K2NaCl3 (No. 164), -1.2% isotropic strain within the (0001) plane
functional: GGA-PBE
frequency of the lowest Γ-point optical mode (negative values denote imaginary frequencies): 72.21 cm⁻¹
relative permittivity εr (electronic contribution, averaged over directions): 2.377
polarization-averaged long-wavelength refractive index: 1.542
optical anisotropy Δn (ne − no): 0.006

ordered GaAs0.875P0.125 (No. 156), -2.4% isotropic strain within the (0001) plane
functional: PET-MAD-S 1.6+D3(BJ) (machine-learned potential)
frequency of the lowest Γ-point optical mode (negative values denote imaginary frequencies): 31.30 cm⁻¹

hexagonal-diamond germanium, +0.8% strain applied along the [11-20] axis
functional: GFN1-xTB (tight binding)
frequency of the lowest Γ-point optical mode (negative values denote imaginary frequencies): 49.01 cm⁻¹

silicon (Si), free-standing 2D crystal
functional: PBE+D3(BJ)
frequency of the lowest Γ-point optical mode (negative values denote imaginary frequencies): -129.1 cm⁻¹